Relaxed structures from a DFT study of Ga on Al's site near the interface of amorphous Al2O3 on amorphous InGa3Zn2O8

They can include metastable forms and reference structures, such as a clean host or a free molecule. Learned potentials proposed many of the starting structures, and made any amorphous part.

A periodic cell (Al103Ga61In20O316Zn40), relaxed in HSE06:
540
Lattice="11 11 0 -11 11 0 0 0 25.3497" pbc="T T T"
Ga -2.618 3.774 0.033
O -1.313 5.069 0.162
O -3.084 9.361 0.233
O 7.831 9.359 0.219
Ga -2.634 14.928 0.197
In 2.491 3.887 0.332
O 0.327 9.95 0.283
O 0.281 20.985 0.287
In 2.543 14.906 0.354
Zn 7.291 11.237 0.544
O 5.619 7.167 0.664
Zn -3.425 11.299 0.694
Zn -7.418 11.733 0.677
Zn 3.624 11.746 0.662
O -4.996 7.093 0.927
Ga -5.453 16.224 0.945
Ga 5.601 16.16 0.907
Ga -1.433 20.142 0.944
Ga 3.453 7.294 0.985
Ga -1.377 9.083 0.964
O 3.749 16.486 1.027
Ga 3.254 18.288 0.991
O 5.716 14.14 1.139
O -2.096 16.503 1.12
O 3.705 5.433 1.181
In 0.071 6.236 1.228
O 1.574 7.81 1.23
O -5.173 14.204 1.183
In -0.092 17.203 1.199
O 1.435 18.74 1.174
O -1.988 13.873 1.575
Zn -0.036 13.932 1.64
O 0.179 1.175 1.698
Zn -0.356 3.078 1.675
O 0.361 12.045 1.721
O -8.012 13.35 1.67
O 2.947 13.35 1.66
O -2.339 3.22 1.774
O -7.728 10.167 1.754
O 3.356 10.214 1.768
Zn -9.566 9.744 1.872
Zn 1.517 9.79 1.857
O 8.979 10.523 2.173
O -2 10.554 2.168
O -4.71 11.391 2.16
O 6.286 11.376 2.201
O -1.08 7.759 2.327
O -1.128 18.801 2.329
O 0.62 4.574 2.433
O 0.707 15.551 2.356
O -6.999 7.778 2.618
Ga -4.954 13.129 2.607
Ga 6.068 13.122 2.6
O 3.965 7.856 2.741
O -4.903 5.333 2.783
O -4.984 16.531 2.785
Zn -2.704 17.425 2.769
Ga -5.251 7.218 2.929
O 7.25 8.015 3.108
Ga -0.69 11.444 3.11
Ga 10.289 11.415 3.111
Zn -2.975 4.19 3.273
Ga 5.623 7.303 3.318
O -3.715 8.11 3.291
Zn -2.291 14.687 3.253
Ga -8.2 13.092 3.442
Ga 2.832 13.069 3.448
Ga 3.887 9.94 3.48
Ga -7.15 10.004 3.463
In 7.304 10.023 3.466
In -3.732 10.134 3.508
O 0.432 9.923 3.582
O 0.384 20.869 3.559
O 4.65 13.57 3.836
Ga -0.139 8.167 3.87
O -3.704 13.461 3.92
O -6.343 13.568 3.851
Zn -6.234 15.601 3.873
O 1.034 17.796 3.909
Ga -0.253 19.098 3.943
O 1.035 6.807 4.009
O 7.206 13.502 4.016
Zn 4.79 15.611 3.965
Ga 1.262 4.881 4.111
O -8.184 11.437 4.133
Ga 1.264 15.89 4.084
O 2.89 11.417 4.158
Zn 2.941 18.164 4.228
Zn -2.576 7.083 4.325
Zn 2.9 7.172 4.328
O -0.984 12.883 4.266
O -2.285 16.247 4.294
O -0.954 1.74 4.366
O 5.445 9.797 4.422
O -5.595 9.933 4.406
O 1.756 3.013 4.588
O 1.746 13.995 4.559
O 3.124 5.226 4.691
O -2.445 5.287 4.688
O 3.111 16.221 4.666
O -8.021 8.974 4.922
O -5.884 7.248 4.974
O 2.981 8.979 5.024
O -2.366 10.738 4.981
O 8.547 10.674 5.005
O 5.113 7.24 5.148
Zn -9.418 10.356 5.097
Zn 1.637 10.406 5.142
Ga -2.676 12.578 5.213
Ga 8.331 12.551 5.201
O -1.182 8.01 5.414
Ga 5.494 13.461 5.54
Ga -5.525 13.49 5.555
O -5.081 15.289 5.606
O -0.941 19.04 5.62
O 5.858 15.271 5.69
Zn -0.28 2.912 5.821
O 0.515 4.718 5.845
Zn -0.256 13.932 5.846
O 0.548 15.729 5.835
Ga -6.358 8.867 5.873
Ga 4.628 8.879 5.984
O -4.338 12.224 6.135
O 6.671 12.212 6.181
In -3.179 15.997 6.19
Zn 4.803 16.98 6.349
Zn 4.812 5.86 6.41
In 2.438 3.883 6.527
O -2.217 13.891 6.5
In 2.471 14.865 6.497
O -2.195 2.823 6.554
In -3.276 4.827 6.585
Zn -0.267 6.304 6.65
Zn -0.242 17.36 6.593
In -1.844 9.644 6.709
In 9.095 9.553 6.703
O 0.538 10.264 6.676
O 4.045 13.425 6.728
O -6.947 13.47 6.737
O 0.61 21.301 6.707
O -6.461 10.451 6.944
O 4.547 10.459 7.017
O -3.875 9.222 7.214
O 7.069 9.164 7.249
Ga -4.706 10.842 7.337
O 1.343 7.074 7.427
Ga 6.324 10.829 7.37
O 0.973 13.462 7.443
O 0.964 2.5 7.465
O -1.823 16.762 7.461
O 1.332 18.073 7.505
O -1.8 5.806 7.606
O -4.737 6.111 7.64
O 3.628 5.1 7.745
O -6.768 8.061 7.701
Zn -9.498 11.635 7.742
O 3.662 16.117 7.703
O -4.701 17.02 7.666
O 4.201 8.065 7.796
Ga 0.882 8.748 7.794
Zn 1.463 11.573 7.82
Ga 0.861 19.767 7.791
O 8.853 11.209 8.124
O -2.079 11.286 8.126
O -0.886 8.745 8.385
Ga -6.558 12.928 8.442
Ga 4.457 12.922 8.437
In 8.044 13.148 8.498
In -2.958 13.23 8.465
O -0.884 19.837 8.469
Ga -7.14 9.785 8.599
O -3.892 4.008 8.738
Zn 2.884 6.7 8.703
Ga 3.868 9.803 8.687
O 6.118 12.135 8.74
O -4.873 12.168 8.69
Zn 2.892 17.732 8.691
In 6.163 7.826 8.799
In -4.824 7.872 8.776
O -8.939 9.497 8.93
O 2.023 9.593 8.892
O -7.852 11.733 8.851
O 3.159 11.76 8.916
Ga -5.556 15.837 8.95
Ga 5.364 15.868 8.852
O -3.88 14.993 9.069
Ga 0.361 2.739 9.23
Ga 0.379 13.768 9.206
Zn -2.226 16.143 9.224
Zn -2.144 5.082 9.335
O -1.35 14.226 9.514
O -1.371 3.208 9.564
O -5.547 9.715 9.606
O 4.513 14.314 9.643
O 0.255 0.877 9.711
O 5.455 9.67 9.685
O 0.276 11.905 9.723
O -6.521 14.3 9.652
Ga 9.6 10.933 9.823
Ga -1.399 11.006 9.848
O 1.631 14.964 9.836
O 1.586 3.961 9.867
O -6.162 6.317 9.941
Ga -1.519 7.9 9.872
Ga -1.5 18.909 9.919
O 4.857 6.295 9.983
O -3.242 7.35 9.985
O -3.218 18.308 9.978
Zn -9.053 11.039 10.342
Zn 1.96 11.114 10.411
O -0.927 17.238 10.359
O -0.963 6.261 10.467
O 2.075 6.927 10.609
Zn 6.28 11.221 10.59
Zn -4.729 11.257 10.553
O -2.797 12.036 10.592
O 8.217 12.013 10.583
O 2.134 17.93 10.652
Ga 3.076 3.349 10.834
Ga 3.102 14.352 10.826
O -1.193 9.479 10.938
O -1.201 20.465 11.002
In 0.731 5.399 11.22
In 0.757 16.432 11.168
O -8.011 9.808 11.357
O 2.965 9.809 11.356
O -8.555 12.743 11.502
O 2.46 12.782 11.571
In -1.832 2.572 11.719
Zn -3.157 6.326 11.745
In -1.861 13.627 11.662
Ga 4.426 17.375 11.746
Ga 4.453 6.361 11.788
Zn -3.154 17.326 11.754
Ga 2.199 8.273 11.893
Ga 2.208 19.297 11.925
O 3.564 4.663 12.047
O -0.034 14.584 11.981
O 3.572 15.67 12.039
O -0.024 3.541 12.085
O -2.835 4.436 12.107
O -5.673 12.029 12.072
O 5.321 11.998 12.097
O -2.803 15.466 12.162
O -4.932 6.911 12.402
O 6.085 6.912 12.432
Zn -7.314 11.158 12.54
Zn 3.702 11.102 12.596
O -0.695 1.038 12.823
Ga 1.079 1.526 12.792
Ga -1.144 9.085 12.792
O -0.68 12.129 12.823
O -2.513 7.856 12.947
Ga 1.111 12.547 12.864
Ga -1.134 20.101 12.865
O 3.491 7.464 12.985
O 0.623 8.313 12.974
O 3.504 18.465 12.991
O -2.494 18.847 12.981
O 0.639 19.328 13.014
O 0.694 5.63 13.304
O 0.64 16.656 13.292
Ga 6.2 12.842 13.432
Ga -4.801 12.858 13.42
Ga -4.27 8.244 13.532
O -9.016 11.057 13.519
Ga 6.75 8.239 13.569
O 1.986 11.065 13.564
O -2.959 13.116 13.624
O 8.044 13.092 13.622
O -5.002 14.664 13.694
O 6.007 14.652 13.689
Al 0.062 15.07 13.699
Al -3.169 4.089 13.816
Zn 4.122 4.132 13.782
O -4.437 10.036 13.786
O 6.568 10.03 13.812
Al -3.177 15.094 13.848
Zn 4.138 15.147 13.774
Al 0.166 4.053 13.861
O 1.395 2.782 14.031
O 1.292 13.876 14.082
Al 0.725 7.057 14.265
Al 0.721 18.059 14.293
O -1.292 10.037 14.361
O 9.728 10.016 14.456
O -1.466 4.025 14.585
Ga 9.454 11.929 14.593
Ga -1.548 11.964 14.567
O -1.449 15.046 14.604
O -3.488 5.603 14.786
Al -7.236 7.494 14.827
Al 3.754 7.509 14.849
O -3.493 16.606 14.811
O 4.213 5.708 15.021
O 4.234 16.707 15.028
O -5.202 7.611 15.096
O 5.792 7.611 15.114
O -7.598 9.297 15.092
O 3.4 9.307 15.113
Al -8.958 10.473 15.15
O -5.457 12.361 15.13
O 5.528 12.35 15.133
Al 2.032 10.47 15.211
O 2.1 6.817 15.278
O -0.671 7.278 15.279
Al -4.496 10.841 15.321
O 2.117 17.789 15.275
O -0.646 18.283 15.346
Al 6.488 10.833 15.351
O 3.326 3.432 15.52
O 3.32 14.437 15.501
Al -5.097 5.784 15.63
Al -5.114 16.797 15.643
Al -2.215 6.484 15.736
Al -2.21 17.497 15.745
Al 1.515 2.509 15.811
O 0.845 4.293 15.84
Al -1.046 8.998 15.829
O -0.421 1.912 15.853
Al 2.545 5.133 15.851
O -2.898 11.364 15.909
O 8.084 11.369 15.925
O -0.452 12.918 15.883
Al 1.458 13.533 15.856
Al 2.584 16.13 15.891
O 2.289 11.986 16.048
Al -1.01 19.996 15.964
O 0.723 20.656 16.043
O -2.695 8.222 16.087
O 0.647 9.661 16.051
O -8.661 11.952 16.054
O 0.884 15.296 16.125
O -2.695 19.219 16.108
Al -6.168 13.704 16.176
Al 4.814 13.692 16.171
Al -1.138 3.556 16.373
Al -1.132 14.578 16.401
O -5.216 9.803 16.521
O 5.765 9.789 16.545
O -5.144 15.134 16.495
O 5.861 15.116 16.486
Al -4.371 8.211 16.736
Al -6.882 9.361 16.725
Al 6.638 8.215 16.762
Al 4.1 9.348 16.783
O -1.95 5.175 16.933
O -2.848 13.873 16.949
O -1.952 16.187 16.937
O -2.825 2.86 16.955
O 4.08 7.626 16.991
O -6.875 7.653 17.014
O -4.238 6.368 17.169
O -4.253 17.374 17.189
Al -3.615 4.398 17.36
Al -3.615 15.427 17.365
Al -2.94 12.212 17.475
Al 8.047 12.202 17.498
O 2.633 5.296 17.594
O -8.023 10.198 17.648
O 2.875 10.196 17.585
O 4.364 12.92 17.646
O 2.721 16.321 17.629
O -6.597 12.946 17.668
O 1.639 2.578 17.763
Al 1.133 9.611 17.801
O 1.61 13.545 17.813
Al 1.222 20.63 17.773
Al -8.221 12.028 17.915
Al 2.722 12.021 17.915
Al 2.918 6.966 18.132
O -0.706 20.133 18.105
O -0.574 3.482 18.193
O 1.471 7.948 18.246
O -0.712 9.112 18.221
O -0.626 14.47 18.224
Al 1.265 15.357 18.234
Al 2.964 17.992 18.159
O 1.499 18.966 18.233
O -4.367 11.61 18.336
Al 1.282 4.34 18.362
O 6.625 11.611 18.351
Al 0.043 1.823 18.547
O -4.072 8.529 18.462
O 6.941 8.52 18.489
O -1.564 11.822 18.511
O 9.494 11.841 18.455
O 0.211 5.734 18.618
O -9.981 11.226 18.588
O 0.952 11.215 18.604
Al 0 12.818 18.573
O 0.213 16.744 18.585
Al -1.442 5.063 18.947
Al -3.672 6.826 18.93
Al -3.645 17.827 18.949
Al -0.172 7.441 18.999
Al -1.433 16.066 18.965
Al -0.147 18.446 18.959
O -3.419 4.74 19.084
O -1.932 6.844 19.087
O -3.394 15.787 19.087
O -1.902 17.871 19.093
Al 5.193 12.511 19.18
Al -5.765 12.554 19.212
Al 9.592 10.292 19.336
Al -4.52 10.061 19.376
Al -1.456 10.262 19.39
O 4.729 9.335 19.521
Al 6.454 9.988 19.474
O 3.439 11.912 19.647
O 3.586 6.773 19.731
O -6.152 9.35 19.699
O -7.497 11.933 19.672
O 3.554 17.83 19.791
O 1.968 15.27 20.03
O 1.998 4.251 20.066
O -4.956 6.422 20.084
O 6.07 6.441 20.112
O -4.926 13.905 20.12
O 5.968 13.863 20.141
O 8.098 10.178 20.197
O 0.602 1.924 20.258
O -2.962 10.044 20.251
O 0.544 12.906 20.279
Al 4.977 7.84 20.547
Al -9.866 11.168 20.477
Al 1.067 11.162 20.493
Al -4.758 15.697 20.519
Al 6.189 15.662 20.494
O -8.759 9.745 20.614
O 2.159 9.733 20.588
Al 3.849 10.441 20.641
O 5.707 11.389 20.587
O -5.195 11.465 20.633
O -1.148 4.702 20.687
O 0.254 7.474 20.716
Al -5.993 7.821 20.664
Al -7.088 10.49 20.701
O -1.13 15.717 20.697
O 0.294 18.515 20.674
Al 3.065 5.495 20.802
O -0.49 10.36 20.818
Al 3.011 16.508 20.798
O -0.421 21.353 20.763
Al 1.403 14.067 21.209
Al 1.424 3.057 21.282
O 4.483 4.587 21.369
O 6.362 8.744 21.35
O 4.45 15.642 21.407
Al 1.81 8.152 21.533
Al 6.602 12.684 21.461
Al -4.339 12.82 21.473
Al 0.141 16.846 21.538
Al 1.835 19.157 21.543
Al 0.197 5.781 21.567
O -4.652 8.519 21.687
O 8.292 13.207 21.711
O 3.717 8.245 21.836
Al 7.727 9.655 21.85
Al -2.167 3.963 21.912
O 1.963 6.302 21.891
O -7.295 8.156 21.932
Al -3.291 9.519 21.918
O 1.896 17.263 21.925
O -3.748 4.838 21.987
O -2.656 13.311 21.972
O -3.71 15.856 22.018
Al -2.048 15.16 22.127
O -8.177 13.442 22.234
O 2.777 13.452 22.204
O -9.854 11.42 22.266
O 1.1 11.4 22.291
O 0.611 4.092 22.394
O 0.532 15.01 22.382
O -6.974 10.907 22.528
O 3.984 10.937 22.468
Al -0.272 10.175 22.614
Al 4.225 14.371 22.613
Al -0.264 21.239 22.585
O -1.786 9.033 22.731
Al -6.754 14.396 22.656
O -1.812 20.12 22.704
O 7.133 11.137 22.773
O 5.712 13.433 22.821
O -5.268 13.453 22.839
O -1.067 17.089 22.798
O -0.912 6.032 22.922
O -3.799 11.049 22.879
Al 2.571 11.844 23.022
O 0.903 19.864 23.036
O 0.931 8.836 23.052
Al -8.4 11.85 23.055
O 5.114 6.406 23.349
Al -4.292 5.762 23.417
Al 4.282 7.897 23.444
Al 8.683 12.615 23.402
Al -4.326 16.762 23.416
Al -6.685 7.916 23.533
Al 5.458 10.783 23.457
Al -2.481 12.314 23.456
Al -1.658 18.53 23.519
O -1.774 3.416 23.597
O -5.846 6.421 23.636
Al -1.582 7.469 23.587
Al -5.516 10.77 23.572
O 10.07 11.565 23.832
O -0.963 11.479 23.881
O -1.668 14.802 23.918
O -3.265 7.087 24.006
O 5.496 9.117 24.046
Al 0.093 15.02 24.044
O -3.333 18.132 23.967
Ga -0.083 4.438 24.12
O -5.512 9.115 24.243
O 4.106 14.443 24.374
O -6.858 14.49 24.411
O 3 8.037 24.64
O 2.191 11.622 24.691
O -8.874 11.716 24.71
Al 5.766 13.572 24.716
O 2.948 19.05 24.659
O -4.265 4.545 24.778
Al 1.176 8.413 24.797
O 7.619 12.924 24.846
Al -5.222 13.593 24.755
O -4.294 15.592 24.802
Al 1.086 19.467 24.779
O 5.262 11.804 24.9
O -5.824 11.868 24.91
O -3.401 12.904 24.855
O 1.281 5.415 24.991
O -0.611 7.781 25.031
Al 6.653 8.172 25.012
O 0.576 13.64 25.043
O 0.981 16.187 25.013
O -0.688 18.784 24.99
O 0.488 2.82 25.138
Al -4.252 8.143 25.072
Al 0.411 0.949 25.219
Al 0.465 11.79 25.206
